Calculated properties

Calculations on InPd12Sc3 in P4/mmm with MACE-MPA-0 (machine-learned potential) yield an E_form of -0.75 eV atom⁻¹.
Calculations on Rh6ScAs4 in P-6m2 with optPBE-vdW yield an electronic DOS in a window of about ±0.4 eV centered on the Fermi energy of 0.546 states/eV per atom.
Calculations on Zr3TiRh4 in P4/mmm with r2SCAN yield a unit-cell edge length a of 3.141 Å, a lattice parameter c of 13.68 Å, a crystal density of 9.020 g/cm^3, an average nearest-neighbour interatomic distance of 2.770 Å and a shortest interatomic contact of 2.666 Å.
With PBEsol, we obtain for In3MgLa3Sr in R3m an E_form of -0.41 eV atom⁻¹.
With PBEsol, we obtain for the (001) face of SnRuCe in C2/m (14.4-Å-thick slab) an electronic DOS in a window of about ±0.2 eV centered on the Fermi energy of 1.185 states/eV per atom.
Calculations on the neutral hydrogen vacancy (V_H) (site 2 of 2) in CsH4AlO2F4 in C2/c (24-atom host supercell) with HSE12 yield a calculated widest band gap in the vicinity of the Fermi level of 4.620 eV, a calculated electronic gap between occupied and empty levels of 4.423 eV and a net spin magnetization integrated over the cell of 1 Bohr magnetons.
With SCAN+rVV10, we obtain for the (010) surface of YScInN3 in Pmmn (9.4 Å film) (remark: doubtful: it includes the strain energy of another functional's geometry) a γ_surf of 1.19 J m-2.
With r²SCAN+D4, we obtain for the (11-20) face of GaRbSbH in P3m1 (10.9-Å-thick slab) an ionization potential of 4.11 eV.
Calculations on Sr3Ga2As4 in C2/m with rMS-RPBEl yield an electronic DOS in a window of about ±0.4 eV centered on the Fermi energy of 0.082 states/eV per atom.
Calculations on Cd4SeSTe2 in I-4 with HSE06 yield a G_Hill of 16.00 GPa, a Hill-averaged Young's modulus of 43.08 GPa, an energy relative to the composition-weighted average of Cd2SeTe and Cd2STe in their I-42d forms of 0.874 meV atom⁻¹, a Poisson's ratio (Voigt–Reuss–Hill average) of 0.346, a longitudinal acoustic velocity (polycrystalline average) of 3.530 km s⁻¹ and a polycrystalline transverse sound velocity of 1.712 km s⁻¹.
With r2SCAN, we obtain for GaIn2Zr in I4/mmm an E_form of -0.40 eV atom⁻¹.
Calculations on the neutral gallium vacancy (V_Ga) in GaTi5Sb2 in I4/mcm (32-atom host supercell) with r2SCAN yield an electronic DOS in a window of about ±0.4 eV centered on the Fermi energy of 0.921 states/eV per atom.
With HSE06, we obtain for O substituting for N (site 2 of 2) in Hf5N4 in R-3m (1 in 16) a substitutional energy of -0.83 eV.
With r2SCAN, we obtain for neutral interstitial nitrogen (N_i) in MoV3Ta2 in R-3m (24-atom supercell, elemental reference states) an E_form of -0.83 eV.
With HSE06, we obtain for the (10-11) face of Cu2Ni2Ru in R-3m (4.4-Å-thick slab) an electronic DOS in a window of about ±0.2 eV centered on the Fermi energy of 0.522 states/eV per atom.
Calculations on the (110) face of Ni2PdSc3 in P4/mmm (4.5-Å-thick slab) with r²SCAN+rVV10 yield an electronic DOS in a window of about ±0.2 eV centered on the Fermi energy of 0.744 states/eV per atom.
With LDA, we obtain for Al2CuPtRu2 in Cmmm (remark: doubtful: it includes the strain energy of another functional's geometry) an E_form of -0.46 eV atom⁻¹.
With r2SCAN, we obtain for MnIr3 in P63/mmc (remark: not the ground state) a magnetization M of 0.59 μ_B/atom.
With rSCAN, we obtain for a gold-for-zinc substitution (Au_Zn) (site 3 of 5) in Zn5CdSe3Te3 in Cm (1/15 substitution) (remark: doubtful: it includes the strain energy of another functional's geometry) a substitutional energy of 2.15 eV.
With r2SCAN, we obtain for Ca2MgCu2 in P-3m1 an electronic DOS in a window of about ±0.4 eV centered on the Fermi energy of 0.635 states/eV per atom.
With HSE06, we obtain for a bismuth-for-tin substitution (Bi_Sn) in a sheet of ordered Sn0.5Ge0.5Se2 (1/4 substitution) a work function φ of 6.17 eV.
With HSE06, we obtain for a tellurium-for-selenium substitution (Te_Se) (6-fold site) in Y3MgBa3Se8 in R-3m (1/16 substitution) an electronic DOS in a window of about ±0.4 eV centered on the Fermi energy of 0.201 states/eV per atom.
With LDA+U, we obtain for MnTi2F9 in P-3m1 a max. atomic spin moment ms of 4.651 Bohr magnetons.
Calculations on Ni7PdAu6Al2 in C2 with PET-OMat-S (machine-learned potential) yield a bulk modulus K of 161 GPa.